Calculated properties

Cu1 F6 Li1 Sc1 in P4₂nm was studied in HSE, where its max abs(m) in Cu atomic spheres equals 0.85 μ_B. Pd5Cu5Au2 in C2/m was studied in r²SCAN, where its N(E_F) including spin-orbit coupling equals 0.39 per eV per atom. Within r²SCAN, Ca2Co2CP2 in C2/m is found to have a modulus of the cobalt nuclear quadrupole coupling e²Qq/h of 32.5 MHz, a Co NQR frequency ν_NQR (highest line) of 6.97 MHz, a main component V_zz of the EFG tensor at C of -3.35 ×10²¹ V/m², an electric field gradient asymmetry η at the carbon nucleus of 0.02, a main component V_zz of the EFG tensor at P of 3.05 ×10²¹ V/m² and an electric field gradient asymmetry η at the phosphorus nucleus of 0.64. Within r²SCAN, Ir1 Sc1 Ti1 Zn1 in F-43m is found to have a calculated band gap E_g of 0.0 eV.